First-principles data

orthorhombic ordered ScGa$_{0.5}$Al$_{0.5}$ (space group Cmmm, No. 65), lattice parameters set to Ti$_{2}$GaAl values by PBE -> mean nearest-neighbour distance 2.806 Å, avg. NN distance at the Sc site (12 neighbors) 2.826 Å
AlInGa2Zn2O8 (space group Pm), -1.5% uniaxial strain along [100], other dimensions held by PBEsol -> mean nearest-neighbour distance 1.928 Å, shortest O–X distance (X in the first shell) 1.838 Å, maximum distance from O to its first-shell neighbors 2.220 Å